Calculated properties

crystal & space group & theory & remark & highest zone-center phonon frequency [cm-1] \\
\hline
HgTeWO$_6$ & P$\bar{4}$2$_1$m & PET-OMAD-S (machine-learned potential) & without LO-TO splitting & 938 \\
SnGeBi4Te8 & Cm & SevenNet-l3i5+D3(BJ) (machine-learned potential) & without LO-TO splitting & 161 \\
CoAgSb2 & P-3m1 & LDA & without LO-TO splitting & 213 \\
ZrHf$_5$N$_6$ & C2/m & PET-OMAD-S (machine-learned potential) & without LO-TO splitting & 569 \\